When Ra2ZnP2 (radium zinc phosphide) (Ibam) is calculated with r2SCAN+rVV10, the net spin moment is 0.00 Bohr magnetons per atom.